Computed values

interstitial Ge in amorphous Zr2Al2O7, q = +3, average of the lowest-energy sites of the cells | r2SCAN (remark: this method missed its lab check; a learned potential made the glass) | distance from Ge to its nearest atom: 1.85 Å